Simulation summary

Compound; Method; Remark; Activation barrier from the separately adsorbed reactants [eV]
reaction CH2C(C)C(CH2)CH2* + O* → CH2C(C)C(CH)CH2* + OH* on the Ru(10-15) surface; rev-vdW-DF2; this method missed its lab check; 1.70
the reaction Zn(C2H5)* + H* → Zn* + C2H6* on Rh(111); rev-vdW-DF2; "this method missed its lab check; a lower path, on which other bonds change too, may exist"; 1.17